First-principles data

CH2CHCC on Mo(110) | rev-vdW-DF2 | shortest bond from adsorbate C to surface Mo 2.05 Å | shortest bond from adsorbate H to surface Mo 2.07 Å | longest C-C bond length within the adsorbate 1.48 Å | longest C-H bond length within the adsorbate 1.15 Å